compound; space group; functional; ΔEf [eV per atom]
Co1 Cu1 Fe1 N4 Ni1 Sr2; P1; r2SCAN meta-GGA; -0.35
Cd5 F5 H6 O7 Tl1; P1; r2SCAN+rVV10; -1.58
Cu4 O5 W1; I-4; r2SCAN meta-GGA; -1.14
Cu1 Mn2 Ni1; I4/mmm; OFR2; -0.06
Au2 F6 O2; C222₁; r2SCAN+rVV10; -0.91
Ge5Se4S; Cmcm; HSE06+D3; -0.21
Sc2 Sn1; P4/nmm; r2SCAN meta-GGA; -0.65
LaZnO2; Pmm2; r2SCAN meta-GGA; -2.62